P42/nmc tetragonal Hf0.5Zr0.5O2:(Y,H), Y on 3.12% of cation sites, H on 1.56% of anion sites, zero pressure, one Zr16Hf15YO63H SQS
functional: r2SCAN+rVV10
mean bond length of hydrogen atoms: 2.152 Å